Computed values

Compound; Space group; Theory; Remark; Result
BiSb3P4Se4; P1; MACE-MPA-0+D3(BJ) (machine-learned potential); -; "modulus of rigidity (Hill average) 12.25 GPa; Young's modulus (Voigt–Reuss–Hill average) 30.88 GPa; Poisson's ratio (Hill) 0.260"
SrZnSi; I41md; PET-MAD-S 1.6 (machine-learned potential); -; "modulus of rigidity (Hill average) 38.17 GPa; Young's modulus (Voigt–Reuss–Hill average) 92.59 GPa; C11 94.38 GPa; C12 33.41 GPa; C13 24.58 GPa; C33 132.9 GPa"
cubic PtTiSi; F-43m; DFT-PBEsol; -; "modulus of rigidity (Hill average) 74.03 GPa; Young's modulus (Voigt–Reuss–Hill average) 195.4 GPa; C11 247.1 GPa; C12 147.1 GPa; C44 96.29 GPa; ω_max(Γ) of the simulation cell 369.4 cm-1"
Al4PN3; P-43m; DFT (LDA); -; "modulus of rigidity (Hill average) 89.69 GPa; Young's modulus (Voigt–Reuss–Hill average) 226.1 GPa; ω_max(Γ) of the simulation cell 580.6 cm-1; alloy formation enthalpy from the F-43m parent compounds AlP and AlN 284.0 meV atom⁻¹; Poisson's ratio (Hill) 0.260; Vickers hardness predicted by an empirical model 13.54 GPa"
monoclinic NbTa3As4Se4; Pm; MACE-MPA-0 (machine-learned potential); doubtful: it relaxed to a cell whose proportions differ from the given one's by over 8%; "modulus of rigidity (Hill average) 37.41 GPa; Young's modulus (Voigt–Reuss–Hill average) 101.0 GPa; Poisson's ratio (Hill) 0.350; vL (polycrystal) 4.246 km/s; S-wave velocity of the polycrystalline material 2.038 km/s; θD^el 254.7 K"
monoclinic AgNaGe2H6; Pm; PET-OMat-S (machine-learned potential); -; "modulus of rigidity (Hill average) 7.00 GPa; Young's modulus (Voigt–Reuss–Hill average) 17.22 GPa; Poisson's ratio (Hill) 0.231; vL (polycrystal) 2.548 km/s; S-wave velocity of the polycrystalline material 1.508 km/s; θD^el 200.7 K"
trigonal ZrCaP2O8; P-3m1; DFT-PBEsol; -; "modulus of rigidity (Hill average) 45.42 GPa; Young's modulus (Voigt–Reuss–Hill average) 115.8 GPa; C11 186.5 GPa; C12 88.99 GPa; C13 37.42 GPa"
Mg2LaNbO6; R3; SevenNet-0 (machine-learned potential); -; "modulus of rigidity (Hill average) 51.98 GPa; Young's modulus (Voigt–Reuss–Hill average) 135.1 GPa; C11 206.6 GPa; C12 94.11 GPa; C13 64.98 GPa; C33 164.8 GPa"
tetragonal Cu3Nb; P4/mmm; PET-OMAD-S (machine-learned potential); -; "modulus of rigidity (Hill average) 53.19 GPa; Young's modulus (Voigt–Reuss–Hill average) 142.7 GPa; C11 208.1 GPa; C12 116.1 GPa; C13 130.5 GPa; C33 183.6 GPa"
cubic AlGaYLa; F-43m; PET-OMAD-S (machine-learned potential); -; "modulus of rigidity (Hill average) 22.31 GPa; Young's modulus (Voigt–Reuss–Hill average) 59.49 GPa; C11 69.19 GPa; C12 54.47 GPa; C44 44.86 GPa; Poisson's ratio (Hill) 0.333"
monoclinic MoZr2CN; C2; MACE-MPA-0 (machine-learned potential); -; "modulus of rigidity (Hill average) 82.61 GPa; Young's modulus (Voigt–Reuss–Hill average) 218.7 GPa; Poisson's ratio (Hill) 0.323; vL (polycrystal) 6.524 km/s; S-wave velocity of the polycrystalline material 3.333 km/s; θD^el 465.8 K"
trigonal AlGa7N4P4; P3m1; PET-OMat-S (machine-learned potential); -; "modulus of rigidity (Hill average) 57.99 GPa; Young's modulus (Voigt–Reuss–Hill average) 146.0 GPa; C11 173.5 GPa; C12 54.26 GPa; C13 58.88 GPa; C33 222.0 GPa"